{"formula": "(001)-oriented anatase TiO2 after surface hydroxylation (4.7 × 10¹⁴ terminal OH groups/cm²)", "case": "surface Ti atom (bonded to 5 O, and to F of the adsorbate; 1.6 Å below the adsorbate-free surface's top heavy atom; one of 3 alike) beside intact adsorbed HfF4, coverage 0.78 × 10¹⁴ cm⁻²", "xc": "PBEsol ΔSCF on r2SCAN+rVV10 geometries", "remark": "its lab check passed, but had no case like this; the real surface's full reconstruction is left out; less sure for a transition metal in a compound", "titanium 2p3/2 core-electron binding energy shift (ΔCEBE) from the same level in the substrate [eV]": 0.02}